Crystal; Space group; System; Functional; Remark; Result
Zr2N2O; No. 12; (010) face, 8.5 Å thick film; hybrid DFT (HSE06); -; calculated minimum direct band gap 2.530 eV
PbSnSe2; P4/nmm; (100) surface, 8.7 Å film; hybrid DFT (HSE06); -; valence band maximum below the vacuum level 4.65 eV
Co8P8Te5Se3; No. 1; -; DFT (r2SCAN); -; volume 16.1 Å3/atom
MgLa2Ga2; No. 127; substitutional zinc on the gallium site, on 1 of 12 sublattice sites; r²SCAN+SOC; -; near-Fermi-level density of states (DOS, window half-width ≈ 0.4 eV) 1.004 states/eV per atom
InGaN2; No. 160; neutral indium-on-gallium antisite defect, 28-atom cell, μi = μi(pure element); PET-OMAD-S+D3(BJ) (machine-learned potential); -; formation energy 0.95 eV
Ti2AlSn; P4/mmm; Mo substituting for Ti, 1 in 16; r²SCAN+D3(BJ); doubtful; substitutional energy 0.97 eV
Lu2BiO2; I4/mmm; (101) surface, 10.9 Å film; HSEsol; doubtful; near-Fermi-level density of states (DOS, window half-width ≈ 0.2 eV) 0.074 states/eV per atom
CsRu2As2; I4/mmm; -; DFT (r2SCAN); -; "lattice parameter along the a axis 4.087 Å; lattice parameter c 14.63 Å; ρ 6.589 g/cc; average nearest-neighbour interatomic distance 2.679 Å; average bond length from As to its 4 closest atoms 2.415 Å"
GaAl3Sb2As2; Amm2; -; DFT-PBEsol; -; volume 25.8 Å3/atom
In3Se2; No. 43; (100) face, 6.1 Å thick film; hybrid DFT (HSE06); -; near-Fermi-level density of states (DOS, window half-width ≈ 0.2 eV) 0.315 states/eV per atom
BiTeSe4; No. 2; ultrathin sheet, 2-layer-thick film; HSE06+D3(BJ); doubtful: the cells may differ in a second way, such as a distortion that only some of them made, so their differences needn't come from the stated change; near-Fermi-level density of states (DOS, window half-width ≈ 0.2 eV) 0.339 states/eV per atom
Na2PdZnO4; No. 10; -; DFT-PBEsol; -; "shear modulus (VRH average) 57.58 GPa; Hill-averaged Young's modulus 147.5 GPa; Poisson's ratio from the Hill-averaged bulk and shear moduli 0.281; aggregate compressional wave velocity VP 5.923 km s⁻¹; transverse sound velocity vt of the polycrystalline aggregate 3.269 km s⁻¹; θD^el 489.8 K"
TaWV2S8; No. 187; neutral sulfur-on-vanadium antisite defect, 36-atom cell, μi = μi(pure element); rVV10; -; formation energy 4.66 eV
Ca7Sn2GeN2; No. 65; neutral calcium vacancy (site 3 of 4), calculated in a cell of 24 atoms; MS1; -; near-Fermi-level density of states (DOS, window half-width ≈ 0.4 eV) 0.396 states/eV per atom
Hf3GaC2; No. 194; neutral nitrogen in an interstitial position, 36-atom cell, μi = μi(pure element); MACE-MPA-0 (machine-learned potential); -; formation energy -0.83 eV
Cd2HgSeTe2; No. 5; substitutional arsenic on the tellurium site, on 1 of 8 sublattice sites; optPBE-vdW; -; "calculated largest Eg near the Fermi energy 0.312 eV; calculated energy of the lowest unoccupied state relative to the highest occupied state 0.000 eV"